| Formula | Method | d(C_ads–Rh_surf), shortest [Å] | max. C-N bond length (adsorbate) [Å] | d_C–H of the adsorbed species [Å] |
|---|---|---|---|---|
| CH3NC adsorbed on Rh(111) | rev-vdW-DF2 | 2.04 | 1.44 | 1.10 |